{"formula": "cubic aluminum arsenide", "case": "Zn dopant on an Al site, q = -1, defect density 1×10²⁰ cm⁻³, without phonon-carrier scattering", "xc": "HSE06 (partly with r²SCAN force constants) + T-matrix and Boltzmann transport", "remark": "the same calculation in r2SCAN missed its lab check on dopants that give free carriers; the defect's scattering is probably a little low", "average rate of phonon scattering by defects at 0.5 THz [ns⁻¹]": 0.0065, "average rate of phonon scattering by defects at 1 THz [ns⁻¹]": 0.15, "average rate of phonon scattering by defects at 1.5 THz [ns⁻¹]": 1.6, "average rate of phonon scattering by defects at 2 THz [ns⁻¹]": 26, "average rate of phonon scattering by defects at 3 THz [ns⁻¹]": 49, "average rate of phonon scattering by defects at 4 THz [ns⁻¹]": 38}